gaseous triphenylbismuth (BiPh3), Bi atom (bonded to 3 C), isolated molecule
functional: RPBE ΔSCF on r2SCAN+rVV10 geometries
remark: its lab check passed, but lacked some of these elements
core-level Bi 4f7/2 binding-energy shift (relative to Bi bonded to 3 C in gaseous BiMe3): -0.28 eV

gaseous tris(tert-butoxo)bismuth (Bi(OtBu)3), Bi atom (bonded to 3 O), isolated molecule
functional: PBEsol ΔSCF on r2SCAN+rVV10 geometries
remark: its lab check passed, but lacked some of these elements
core-level Bi 4f7/2 binding-energy shift (relative to Bi bonded to 3 C in gaseous BiMe3): 1.05 eV